First-principles data

Formula; Symmetry; expt.; Functional; Shear modulus [GPa]; Young's modulus [GPa]
CrTe5; P2/m; -; r2SCAN; 14; 37
α-NbO2; I41/a; shear modulus 97.7 GPa (tetragonal, 298 K, Hill average from single-crystal constants, ultrasonic pulse); r2SCAN; 91; 242
Zr5TiN6; C2/m; -; r2SCAN; 156; 391
Cu8Ag; I4/mmm; -; r2SCAN; 53; 142
LaNiAl6; P4/mmm; -; r2SCAN; 63; 154
Mg2GaPN4; Pmn21; -; r2SCAN+rVV10; 89; 229
chalcopyrite zinc tin arsenide; I-42d; Young's modulus 97.7 GPa; r2SCAN; 36; 89.8
rock-salt potassium iodide; -; shear modulus 5.96 GPa (NaCl structure, polycrystal, 298 K, Voigt-Reuss-Hill average of single-crystal constants, from single-crystal elastic constants), Young's modulus 15.34 GPa (NaCl structure, polycrystal, 298 K, Voigt-Reuss-Hill average of single-crystal constants, from single-crystal elastic constants); r2SCAN+rVV10; 7; 18
Mn3CuAl4; Pmmm; -; r2SCAN; 74; 179
Mg2TeSe; P-4m2; -; r2SCAN; 15; 41
orthorhombic Gd2TiO5; -; -; r2SCAN+U; 66.8; 173
FeO (iron(II) oxide); C2/c; FeO (cubic, Fm-3m): shear modulus 46.8 GPa (single crystal, isotropic average, zero-pressure intercept of linear fit below 4.7 GPa, GHz ultrasonic interferometry); r2SCAN+U; 62; 165
Cu3FeS8; R-3; -; r2SCAN+rVV10; 60; 152
La3Ni4Ga4; I-43m; -; r2SCAN; 39; 104
SnAs2S6; R3; -; r2SCAN+rVV10; 15; 37
Er3Ag3Ga8; Immm; -; r2SCAN; 50; 128
MoSi2-type Ti2Zn; I4/mmm; -; r2SCAN; 60; 154
Li3Ni5O10; P1; -; r2SCAN+U; 62; 157
MnP-type NiSi; Pnma; NiSi (Pnma): Young's modulus 132 GPa (average for polycrystalline thin film); r2SCAN; 92; 236
YO(OH) (yttrium oxyhydroxide); P21/m; -; r2SCAN; 60; 154
HgGeTe; P3m1; -; r2SCAN+rVV10; 13; 34
C4N4Te; P212121; -; r2SCAN+rVV10; 6; 16
Li4Ni3Co(PO4)4; Pm; -; r2SCAN+U; 65; 162
FeBe; P4/mmm; -; r2SCAN; 89; 224
Mn13Ge2; P-1; -; r2SCAN; 43; 110
V5B6; Cmmm; -; r2SCAN; 248.9; 581
Sr3ZnSb2O9; P-3m1; -; r2SCAN; 79; 201
AgZnAl; P3m1; -; r2SCAN; 21; 59
Mn2Sn3O8; C2/m; -; r2SCAN; 42; 113
Sr5(BO3)3Br; C2221; -; r2SCAN; 26; 70
AgIn2AsSe2; I-4m2; -; r2SCAN+rVV10; 16; 44
Si2BP; Pmm2; -; r2SCAN; 99; 233